First-principles data

Formula & Space group & Case & Method & Remark & Result \\
\hline
Al$_2$SeS & - & antimony replacing selenium in a sheet, site fraction 1/9 & PBE+D3(BJ) & doubtful & cell spin magnetic moment 0.999 μB \\
HfZrSi2O8 & P-4m2 & N substituting for O (site 1 of 4), 6.25% N & DFT (PBEsol) & - & cell spin magnetic moment 0.999 μB; largest local spin magnetic moment μ$_{spin}$ 0.535 μB \\
SiGe & #26 & neutral silicon vacancy defect (next to 3 Ge and 1 Si), 24 atoms per supercell & DFT (PBE) & - & cell spin magnetic moment 0.001 μB; largest local spin magnetic moment μ$_{spin}$ 0.000 μB \\
beta-Si$_3$N$_4$ & #176 & carbon replacing nitrogen (site 2 of 2), C doping level: 12.5% & DFT (PBEsol) & - & cell spin magnetic moment 0.991 μB; largest local spin magnetic moment μ$_{spin}$ 0.339 μB \\
InGaAlN$_3$ & #8 & neutral nitrogen vacancy defect (next to 1 Al, 2 Ga and 1 In), 36 atoms per supercell & DFT (PBE) & doubtful & cell spin magnetic moment 0.406 μB; largest local spin magnetic moment μ$_{spin}$ 0.053 μB \\
SnSi2O6 & C2/c & neutral Sn vacancy, 36-atom cell & DFT (PBEsol) & - & cell spin magnetic moment 4 μB \\
FeTi$_2$P$_2$Cl$_2$ & #1 & selenium replacing phosphorus (4-fold site), site fraction 1/8 & HSE03 & - & cell spin magnetic moment 7.088 μB; largest local spin magnetic moment μ$_{spin}$ 2.714 μB \\
β-Ge$_3$N$_4$ & #176 & vanadium replacing germanium, site fraction 1/12 & DFT (PBE) & - & cell spin magnetic moment 1 μB; largest local spin magnetic moment μ$_{spin}$ 0.876 μB \\
SbSI & #62 & selenium replacing iodine, site fraction 1/8 & DFT (LDA) & doubtful: the moment doesn't fit the electron count, so bands are partly filled on this k-mesh & cell spin magnetic moment 0.559 μB; largest local spin magnetic moment μ$_{spin}$ 0.260 μB \\
TiSi$_3$C$_4$ & #156 & phosphorus replacing carbon (site 4 of 4), site fraction 1/16 & HSE03 & doubtful & cell spin magnetic moment 0.500 μB; largest local spin magnetic moment μ$_{spin}$ 0.154 μB \\
MoSTe & #164 & neutral sulfur vacancy defect, biaxial ε$_∥$ = +3%, (0001) plane in the ordered lattice's basis, cell size 24 atoms & rev-vdW-DF2 & doubtful & cell spin magnetic moment 0.125 μB; largest local spin magnetic moment μ$_{spin}$ 0.039 μB \\
Mg$_2$SSe & #156 & bismuth replacing sulfur (site 1 of 2), site fraction 1/8 & TPSS & doubtful: the moment doesn't fit the electron count, so bands are partly filled on this k-mesh & cell spin magnetic moment 0.778 μB; largest local spin magnetic moment μ$_{spin}$ 0.285 μB \\